crystal  case  method  remark  reaction enthalpy at 298 K [kJ/mol]
vapor-phase protonolysis MeCpPtMe3 + PH3 → Pt(CH3)3(PH2) + MeCpH  MeCpH: 1-methylcyclopentadiene  r²SCAN-D4//ωB97X-D3(BJ)  the same calculation in ωB97M-V missed its lab check on transition metals' reaction enthalpies; a species has a lower, rearranged form  107.9
silyl-transfer reaction MoCl5 + Si2Cl6 → Mo(SiCl3)Cl4 + SiCl4 in the gas phase  -  r²SCAN-D4//ωB97X-D3(BJ)  not checked against measurements; an atom bridges the metal and another atom in the product  -27.1